Computed values

According to PBEsol, Al₂InScN₄ (Cm) has a static dielectric constant of 54.9. At the r2SCAN+D4 level, BaLi₂SiS₄ (I4̄2m) shows a static dielectric constant of 8.4. At the PBEsol level, Zn₂Mg₃S₃Se₂ (R3m) (-0.75% [11̄00] uniaxial strain) shows a mean strain normal to the load axis of 0.249 %. At the PET-OMat-S (machine-learned potential) level, MoTaTi₂Si₄ (Pmm2) shows a volume per atom of 15.3 Å³/atom.